DFT results

| crystal | symmetry | case | theory | vacuum work function [eV] |
|---|---|---|---|---|
| Ni2SrSi2 (001) | No. 63 | outermost layer Si, subsurface 2 Ni | DFT-r2SCAN | 4.83 |
| Zn3Ag2Y (10-10) | No. 191 | outermost layer half a plane of Ag, subsurface 2 Zn | DFT-r2SCAN | 4.01 |
| Au3PdY4 (011) | No. 25 | outermost layer half a plane of Au, subsurface Y | DFT-r2SCAN | 3.21 |
| RuTaP (100) | No. 62 | outermost layer P, subsurface Ru | DFT-r2SCAN | 4.83 |